First-principles data

1. Al1 In1 N2 (space group #156), (11-20) surface, 6.6 Å film: GGA-PBEsol surface energy σ 1.52 J m⁻²
2. B20 MnSi, (001) surface, 8.9 Å film: BLYP (remark: doubtful: it includes the strain energy of another functional's geometry) surface energy σ 1.40 J m⁻²